formula, space group, theory, E_form [eV/atom]
Ti6NiS2, P-62m, r²SCAN, -0.87
monoclinic La8Co2Ni, "Cm, monoclinic", r²SCAN, 0.01
monoclinic SnN2Se2, "C2/m, monoclinic", r²SCAN+rVV10, -0.27
triclinic La8IrAu2C, "P-1, triclinic", r²SCAN, -0.48